DFT results

CdBeSe₂ (Cm, #8) was studied in DFT (PBEsol), where its me* equals 0.15 m_0.
Sn₂PbSiO₈ (Cmmm, #65) was studied in r2SCAN meta-GGA, where its me* equals 0.20 m_0.
In₇AlP₈ (F-43m, #216) was studied in HSE06 hybrid DFT, where its me* equals 0.11 m_0.
CdZn₃S₃Se (R3m, #160) was studied in DFT (PBEsol), where its me* equals 0.13 m_0.